Computed values

ReKF6 (Fm-3m) was studied in GGA-PBEsol, where its spin polarisation near the Fermi level equals 100 % and its largest spin moment on one atom equals 1.523 μB. Within MACE-MPA-0 (machine-learned potential), Zn2MgCaSe4 (Amm2) is found to have a volume of 29 Å³/atom.